Task: estimate the DFT-LDA result for HfZrTiSe6 (P3m1) (remark: doubtful).
Answer: density of states within about 0.2 eV of the Fermi level 0.474 states/eV per atom

Task: estimate the DFT (PBEsol) result for Fe3Li3Se4 (Cm) (-1.5% biaxial strain in the (001) plane).
Answer: longest distance from Fe to its first shell of neighbours 2.410 Å and strain normal to the (001) plane 2.215 %

Q: What does DFT (PBEsol) give for Sn2GeC5 (Pmm2)?
A: The formation energy is 0.71 eV per atom.

Task: estimate the rev-vdW-DF2 result for Cu2SeCl2 (#47).
Answer: formation energy -0.34 eV per atom

Task: estimate the r2SCAN meta-GGA result for WTeO6 (R-3) (remark: doubtful: it includes the strain energy of another functional's geometry).
Answer: formation energy -1.64 eV per atom

Q: What does DFT (PBEsol) give for HfZrNb2N4 (Pmmm) (+2.25% biaxial strain in the (100) plane)?
A: The density of states within about 0.2 eV of the Fermi level is 0.457 states/eV per atom.

Task: estimate the PBE+D3(BJ) result for a nanosheet of ordered MoSe0.5Te1.5 (in-plane strain: +1.5%, biaxial) (remark: doubtful).
Answer: work function 4.48 eV

Q: What does PET-MAD-S 1.6 (machine-learned potential) give for RbAgI2 (#164) (at 1 GPa) (remark: without LO-TO splitting)?
A: The highest zone-center phonon frequency is 109 cm⁻¹.

Q: What does DFT (PBEsol) give for orthorhombic perovskite magnesium metagermanate ((001) in-plane biaxial strain of -0.5%)?
A: The longest distance from Mg to its first shell of neighbours is 2.094 Å and the strain normal to the (001) plane is 0.342 %.

Task: estimate the PBE+D3(BJ) result for ordered Ga0.5Al0.5P0.5Sb0.5 (#8) (remark: doubtful: it includes the strain energy of another functional's geometry).
Answer: formation energy -0.22 eV per atom

Q: What does DFT (PBEsol) give for Ga4NPAs2 (#82)?
A: The volume is 18.6 Å³ per atom.

Q: What does MACE-MPA-0 (machine-learned potential) give for In5GaPAs5 (Cm)?
A: The bulk modulus is 55 GPa.

Task: estimate the SevenNet-0 (machine-learned potential) result for ordered Sn0.75Si0.25O2 (#148).
Answer: elastic constant C44 85.72 GPa, Poisson's ratio (Hill average) 0.290, longitudinal speed of sound in a polycrystal 7.256 km/s, transverse speed of sound in a polycrystal 3.945 km/s and elastic Debye temperature 598.7 K

Q: What does DFT (PBE) give for TiMoN (#160)?
A: The lowest optical phonon at the zone centre (negative if imaginary) is 191.3 cm⁻¹.

Q: What does DFT (PBE) give for TiNb3Ru4 (#65) ([100] axis strained uniaxially by -2%)?
A: The lattice constant a is 6.546 Å, the lattice constant b is 12.26 Å, the lattice constant c is 3.091 Å, the density is 9.784 g/cm³, the mean distance to the nearest neighbour is 2.679 Å and the shortest distance from Nb to its first shell of neighbours is 2.737 Å.

Task: estimate the r2SCAN meta-GGA result for Al4N3P (#215).
Answer: lattice constant a 4.654 Å, density 2.981 g/cm³ and mean distance to the nearest neighbour 1.992 Å